With DFT (LDA), we obtain for ordered W0.25Mo0.75O2 (P-6m2, hexagonal) (-2% uniaxial strain along [1-100]) an effective mass of electrons of 0.64 mₑ.
Calculations on ordered Si0.5Sn0.5 (Cm, monoclinic) (+0.75% biaxial strain in the (001) plane) with DFT-PBEsol yield an electronic density of states near the Fermi level (within about 0.2 eV) of 0.074 states/eV per atom, a strain energy of 1.047 meV atom⁻¹ and a ⟨σ∥⟩ (tension positive) of 0.844 GPa.